Calculations on CH3CHNCH3 adsorbed on the ScSi (010) face terminated by scandium and silicon (c axis shortest, b axis longest) with rev-vdW-DF2 (remark: the program warned about an electronic state) yield a shortest C-Sc distance (adsorbate C, surface Sc) of 2.28 Å, a shortest N-Sc distance (adsorbate N, surface Sc) of 2.00 Å, an adsorbate C–C bond length of 1.53 Å, a carbon–hydrogen bond length in the adsorbate of 1.15 Å and a longest intra-adsorbate C-N bond length of 1.44 Å.